[LAK] Al2 Mg1 O6 Pb1 (space group P-3m1, #164): calculated E_g = 0.00 eV
[PBEsol+DMFT] TaRuCoGa (space group F-43m), +2% biaxial strain in the (111) plane, other dimensions held: largest lasting magnetic moment of any d shell in the paramagnetic regime = 0.614 Bohr magnetons, largest unscreened (instantaneous) d-shell local moment = 1.509 Bohr magnetons, mass enhancement factor = 1.847
[DFT-PBEsol] Cl6 Mn1 Na2 Zn1 (space group R3, #146), in the unit cell of Na2CdMnCl6: magnetic moment = 0.50 μB/atom
[HISS] Ge2 Mg1 O5 Sn2 (space group Cm, #8), in the unit cell of MgCd2Sn2O5 (remark: doubtful: a control may not isolate what it is meant to, or may not be quite as described): effective mass of electrons = 0.55 m_e
[r2SCAN+D3(BJ)] C10H2F4O2S (space group P-1, #2), 1 GPa (remark: without LO-TO splitting): top zone-centre optical mode = 3293 cm^-1
[r2SCAN+SOC] Al1 Cu1 Ir2 (space group P4/mmm, #123): calculated E_g = 0.00 eV
[DFT-PBEsol] γ′-Pt3Al, (111) biaxial strain, ε = +2%: calculated E_g = 0.00 eV
[rVV10] C12H12Cl4AgN2 (space group P-1, #2), in the unit cell of C12H12Cl4CuN2 (remark: doubtful: a missing or small moment may come from starting with too little spin, or none): density of electronic states g(E) within roughly 0.4 eV on either side of the Fermi level = 0.084 states/eV per atom